As2C2TaTi3 (P3m1), B_C defect (next to 6 Ti), 1 in every 8 substituted
functional: OFR2
density of states within about 0.4 eV of the Fermi level: 0.464 states/eV per atom